Computed values

When KReO4 [I41/a] is calculated with r²SCAN+rVV10, the shear modulus is 16 GPa and the Young's modulus is 40 GPa.
We ran DFT-r2SCAN on Al3FeSc4 [P4/mmm] and found that its formation energy is -0.4 eV per atom.
When Pr3NaTe4 (100) [Pm-3m] is calculated with RPBE, the adsorption energy of O by RPBE is -0.505 eV, the adsorption energy of OOH by RPBE is 2.12 eV and the adsorption energy of O less that of OOH by RPBE is -2.63 eV.
When neutral V(Se) in HgMg2Se3 [Cc] (Se-rich) is calculated with DFT-HSE06, the formation energy is 2.5 eV.